Calculated properties

* cubic Be₄TiV [F4̄3m], neutral Ti vacancy (Vac_Ti), 24-atom cell: revPBE N(E) within ~0.4 eV of EF 0.694 states/eV per atom, spin polarisation near the Fermi level -24.02 %, net μ_spin per cell 5.425 Bohr magnetons, highest spin moment of any atom 0.921 Bohr magnetons
* tetragonal LaSbTe [P4/nmm]: revTPSS (remark: doubtful) N(E) within ~0.4 eV of EF 0.206 states/eV per atom
* monoclinic C₃GeSi₆ [Cm], Al on the C site (Al_C) (site 1 of 3), 1 in 9: r2SCAN+SOC N(E) within ~0.4 eV of EF 0.129 states/eV per atom
* tetragonal As₂P₂Zn₄Zr [P4/mmm]: r2SCAN N(E) within ~0.4 eV of EF 0.137 states/eV per atom
* cubic copper ditelluride (CuTe₂) [Pa3̄], neutral Te vacancy (V_Te), 24-atom cell: r2SCAN N(E) within ~0.4 eV of EF 0.579 states/eV per atom
* trigonal CoCu [P3̄m1]: LDA N(E) within ~0.4 eV of EF 0.837 states/eV per atom, spin polarisation near the Fermi level -50.15 %, highest spin moment of any atom 1.655 Bohr magnetons
* hexagonal CNb₂P [P6₃/mmc], neutral Nb vacancy (V_Nb), 32-atom cell: PBEsol N(E) within ~0.4 eV of EF 0.275 states/eV per atom
* trigonal MoW₂ [P3̄m1]: vdW-DF-C09 N(E) within ~0.4 eV of EF 0.524 states/eV per atom
* trigonal ordered Sn₀.₂₅Si₀.₂₅Ge₀.₅ [P3m1], neutral Ge vacancy (V_Ge) (next to 3 Ge and 1 Sn), 36-atom cell: LDA N(E) within ~0.4 eV of EF 0.179 states/eV per atom
* tetragonal Nb₅Sn₂V [P4̄m2]: PBE (remark: doubtful) N(E) within ~0.4 eV of EF 1.124 states/eV per atom
* MnFe3CoNi11 [P4/mmm]: LDA N(E) within ~0.4 eV of EF 1.071 states/eV per atom, spin polarisation near the Fermi level -28.75 %, highest spin moment of any atom 2.770 Bohr magnetons
* orthorhombic AsBr₃InY [Pmmm]: WC N(E) within ~0.4 eV of EF 0.380 states/eV per atom, mixing energy relative to Y₂AsBr₃ and In₂AsBr₃ in the P4/mmm structure -6.501 meV/atom
* trigonal molybdenum mononitride (MoN) [P3m1], neutral N self-interstitial (Nᵢ), 36-atom cell: PBEsol N(E) within ~0.4 eV of EF 0.504 states/eV per atom
* Nb2CN [Imma], neutral C vacancy (site 2 of 2), 32-atom cell: SCAN N(E) within ~0.4 eV of EF 0.337 states/eV per atom
* trigonal C₂SiW [P3m1], neutral C on the W site (C_W) (site 2 of 2), 32-atom cell: PBEsol N(E) within ~0.4 eV of EF 0.300 states/eV per atom
* tetragonal indium bismuthide (InBi) [P4/nmm], Sn on the Bi site (Sn_Bi), 12.5% Sn: revPBE N(E) within ~0.4 eV of EF 0.380 states/eV per atom